Task: estimate the HSE06 on r2SCAN geometries result for an O atom (neighbours Ga at 1.84 Å (which has 3 O), Zn at 1.89 Å (4 O), Ga at 1.91 Å (4 O); 2.87 Å from the defect) at an O vacancy (charge +1; the missing O was bonded to 2 Ga and 1 Zn; nearest metals Ga at 1.6 Å, Ga at 1.8 Å, Zn at 2.0 Å, Zn at 3.1 Å and Ga at 3.7 Å) in amorphous InGaZnO4 of low density (5.24 g/cm³) (remark: not checked against measurements; a learned potential made the glass; this form is never the stable one in HSE06).
Answer: contact hyperfine parameter for O-17 -53.9 MHz, smallest-magnitude ¹⁷O A-tensor principal component -42.1 MHz, intermediate-magnitude ¹⁷O A-tensor principal component -42.7 MHz and largest-magnitude ¹⁷O A-tensor principal component -76.9 MHz